First-principles data

orthorhombic Bi1 In1 Mg1(010) (space group #62), slab thickness = 10.0 Å / WC / E_vac − EF 3.88 eV